Simulation summary

Q: What does r²SCAN give for HoNi2B2C in I4/mmm?
A: The real part of the dielectric function at 633 nm is 1.8 and the dielectric loss factor ε″ at 633 nm wavelength is 18.

Q: What does r²SCAN give for Ni7GeP2 in I4/mmm?
A: The unscreened Drude plasma energy is 4.21 eV, the minimum unscreened plasma energy over polarizations is 3.00 eV, the lowest plasmon frequency is 20.66 eV, the negative of the ratio of the real to the imaginary part of the permittivity at 633 nm is 0.36, the total solar absorptance of an opaque surface is 39 % and the fraction of daylight transmitted by a 10-nm-thick film is 28 %.

Task: estimate the r²SCAN result for tetragonal Ga₃BaGe in I4mm.
Answer: absolute value of the nuclear quadrupole coupling constant of germanium 0.527 MHz and highest Ge NQR frequency 0.088 MHz

Task: estimate the HSE result for TlSr2SbO6 in P21/c.
Answer: calculated minimum direct band gap 2.41 eV, calculated band gap in the presence of spin-orbit coupling 2.40 eV and calculated min. direct gap (incl. SOC) 2.40 eV

Q: What does r²SCAN give for triclinic CuAgSr₂F₈ in P1̄?
A: The E above hull is 32 meV per atom, the cohesive energy per atom is 4.34 eV per atom and the theoretical density is 4.57 g/cm³.

Q: What does r2SCAN+rVV10 give for monoclinic CuTe₂I in P2₁/c?
A: The average QTAIM atomic volume of Cu is 16.0 Å^3, the average QTAIM atomic volume of Te is 34.7 Å^3 and the average QTAIM atomic volume of I is 39.9 Å^3.

Task: estimate the r²SCAN result for tetragonal Ti₄BTe₂ in I4/m.
Answer: average QTAIM atomic volume of Ti 11.7 Å^3, average QTAIM atomic volume of B 12.9 Å^3 and average QTAIM atomic volume of Te 32.4 Å^3

Q: What does r²SCAN give for tetragonal BiZnAg₂ in P4/mmm?
A: The main component V_zz of the EFG tensor at Bi is 11.5 ×10²¹ V/m², the η of the EFG at Bi is 0.00, the absolute value of the nuclear quadrupole coupling constant of bismuth is 117 MHz and the highest Bi NQR frequency is 19.5 MHz.